Simulation summary

beta-GaS [P63/mmc] by r2SCAN+D3(BJ) => calculated band gap Eg 1.83 eV; vs experimental value: band gap 2.4 eV (approximate)